Crystal & Case & Method & Smallest bonded Ir–C distance [Å] & Maximum Ir–C bond length [Å] & Vertical distance above the highest heavy atom of the adsorbate-free surface [Å] \\
\hline
α-cristobalite SiO2(101) with 4.9 single silanols per nm² & Ir atom (in a molecule with no bond to the surface; bonded to 9 C) of intact adsorbed (1,5-cyclooctadiene)(ethylcyclopentadienyl)iridium, coverage 0.61 per nm² & r2SCAN+rVV10 & 2.10 & 2.29 & 2.7 \\